(110) face of bare tungsten, ordered monolayer of the carboxylic acid C19H38O2 (R-COOH → RCOO* + ½ H2, R = octadecyl), 4.04 molecules per nm², 2 per cell by r²SCAN+rVV10 on rev-vdW-DF2 geometries (remark: this kind of calculation missed its lab check; such changes were mostly too negative) -> ΔWF upon coating -2.18 eV